DFT results

Formula, Space group, Method, Film's extinction coefficient k at 365 nm, Film's refractive index n at 365 nm
Hf5TiC5, C2/m, "r2SCAN, with independent particles", 1.98, 2.53
BN (boron nitride), P6₃/mmc, "r2SCAN+rVV10 with the gap of HSE06, with independent particles", 0.00, 1.97